{"formula": "Ta5W2CN6", "sg": "P3m1, No. 156", "case": "Ti substituting for W (site 2 of 2), 16.7% Ti-doped", "xc": "DFT-r2SCAN", "density of states within about 0.4 eV of the Fermi energy [states/eV per atom]": 0.244}
{"formula": "purple plague (AuAl2)", "sg": "Fm-3m, No. 225", "case": "Na substituting for Al, 6.25% Na-doped", "xc": "TM", "density of states within about 0.4 eV of the Fermi energy [states/eV per atom]": 0.326}
{"formula": "Mg3TaIr4", "sg": "P4/mmm, No. 123", "xc": "DFT-PBEsol", "density of states within about 0.4 eV of the Fermi energy [states/eV per atom]": 0.253}
{"formula": "TaZn2", "sg": "P63/mmc, No. 194", "case": "Ga substituting for Zn (6-fold site), 4.17% Ga-doped", "xc": "r2SCAN+SOC", "remark": "doubtful: the average over energy may be far from the value at the Fermi level itself, and can even change the other way", "density of states within about 0.4 eV of the Fermi energy [states/eV per atom]": 0.462}
{"formula": "Cu6InO8", "sg": "Fm-3m, No. 225", "xc": "LDA+U", "density of states within about 0.4 eV of the Fermi energy [states/eV per atom]": 0.419}
{"formula": "SnZnCrSe4", "sg": "Imma, No. 74", "case": "Pb substituting for Sn, 1 out of 4", "xc": "DFT (LDA)", "density of states within about 0.4 eV of the Fermi energy [states/eV per atom]": 0.309, "spin polarization near the Fermi level [%]": 35.06, "cell spin magnetic moment [μ_B]": 11.9, "maximum site-projected spin moment [μ_B]": 3.368}
{"formula": "Y4Zn3Ga", "sg": "R-3m", "case": "neutral Zn vacancy (14-fold site), 32-atom cell", "xc": "DFT-HSE06", "density of states within about 0.4 eV of the Fermi energy [states/eV per atom]": 0.580}
{"formula": "Pt2In3", "sg": "C2/m, No. 12", "xc": "DFT-r2SCAN", "density of states within about 0.4 eV of the Fermi energy [states/eV per atom]": 0.223}
{"formula": "MnHgSe2", "sg": "P63/mmc", "case": "neutral Hg vacancy, 32-atom cell", "xc": "DFT (LDA)", "density of states within about 0.4 eV of the Fermi energy [states/eV per atom]": 0.458, "spin polarization near the Fermi level [%]": -34.39, "cell spin magnetic moment [μ_B]": 22.73, "maximum site-projected spin moment [μ_B]": 2.852}
{"formula": "Pd3S", "sg": "Cmcm, No. 63", "case": "P substituting for S, 25% P-doped", "xc": "DFT-PBEsol", "density of states within about 0.4 eV of the Fermi energy [states/eV per atom]": 0.594}
{"formula": "V4In2CN", "sg": "P-3m1", "case": "P substituting for N, 1 in 4", "xc": "DFT-PBEsol", "density of states within about 0.4 eV of the Fermi energy [states/eV per atom]": 0.758}
{"formula": "luzonite Cu3AsS4", "xc": "vdW-DF2", "density of states within about 0.4 eV of the Fermi energy [states/eV per atom]": 0.203}
{"formula": "TiPt2S2Se4", "sg": "P-3m1, No. 164", "case": "neutral antisite Ti on the Pt sublattice, supercell size: 36 atoms", "xc": "vdW-DF2", "remark": "doubtful: the average over energy may be far from the value at the Fermi level itself, and can even change the other way", "density of states within about 0.4 eV of the Fermi energy [states/eV per atom]": 0.386}
{"formula": "Ti5Zn2Ga5", "sg": "C2/m, No. 12", "case": "Ta substituting for Ti (next to 6 Ga, 2 Ti and 4 Zn), 20% Ta-doped", "xc": "DFT-HSE06", "density of states within about 0.4 eV of the Fermi energy [states/eV per atom]": 0.374}
{"formula": "La2NiGa8", "sg": "Cmmm, No. 65", "xc": "DFT (LDA)", "density of states within about 0.4 eV of the Fermi energy [states/eV per atom]": 0.399}
{"formula": "HfZrZn4", "sg": "F-43m, No. 216", "case": "Y substituting for Hf, 1 out of 4", "xc": "DFT-r2SCAN", "density of states within about 0.4 eV of the Fermi energy [states/eV per atom]": 0.880}